DFT (r2SCAN) run on Ti4MnSe8 (I-4m2), neutral H interstitial, 26-atom cell finished: mean density of states in a window of roughly ±0.4 eV centred on EF = 0.415 states/eV per atom, spin polarization near EF = 61.41 %, total magnetic moment per cell = 12.98 Bohr magnetons, maximum local spin moment = 4.316 Bohr magnetons
r²SCAN+rVV10 run on orthorhombic Ge3Se2S (Amm2) finished: mean density of states in a window of roughly ±0.4 eV centred on EF = 0.085 states/eV per atom, formation energy referenced to the Amm2 phases of GeS and GeSe = 7.596 meV/atom
hybrid DFT (HSE06) run on rocksalt indium phosphide, W-for-In substitution (W_In), 1 in every 16 substituted finished: mean density of states in a window of roughly ±0.4 eV centred on EF = 0.264 states/eV per atom
MGGAC run on trigonal Zr2TiCN2 (P3m1) finished: mean density of states in a window of roughly ±0.4 eV centred on EF = 0.304 states/eV per atom
HISS run on hexagonal La3HfSb5 (P63/mcm), Ca-for-La substitution (Ca_La), 1 in every 12 substituted (remark: doubtful: the average over energy may be far from the value at the Fermi level itself, and can even change the other way) finished: mean density of states in a window of roughly ±0.4 eV centred on EF = 0.269 states/eV per atom
DFT (r2SCAN) run on PtCoO2 delafossite, Ca-for-Pt substitution (Ca_Pt), Ca doping level: 7.69% finished: mean density of states in a window of roughly ±0.4 eV centred on EF = 0.119 states/eV per atom
hybrid DFT (HSE06) run on tetragonal CaLa9Y2 (P4/mmm), neutral La vacancy defect (Vac_La) (site 4 of 4), 24-atom host supercell finished: mean density of states in a window of roughly ±0.4 eV centred on EF = 1.188 states/eV per atom
DFT (r2SCAN) run on cubic RhAg7 (Fm-3m), neutral Ag vacancy defect (Vac_Ag) (next to 12 Ag), 32-atom host supercell finished: mean density of states in a window of roughly ±0.4 eV centred on EF = 0.427 states/eV per atom
HSEsol run on Zr3Mo3N4 (R32), Hf substituting for Zr, 1 in 12 finished: mean density of states in a window of roughly ±0.4 eV centred on EF = 0.363 states/eV per atom
hybrid DFT (HSE06) run on Pd4GaAl3 (R3), neutral Ga vacancy, 32-atom cell finished: mean density of states in a window of roughly ±0.4 eV centred on EF = 0.303 states/eV per atom
DFT (r2SCAN) run on monoclinic Y3Ir7B2 (C2/m), neutral Ir vacancy defect (Vac_Ir) (6-fold site), 36-atom host supercell finished: mean density of states in a window of roughly ±0.4 eV centred on EF = 0.672 states/eV per atom
vdW-DF3-opt2 run on triclinic GeSiC (P1) finished: mean density of states in a window of roughly ±0.4 eV centred on EF = 0.149 states/eV per atom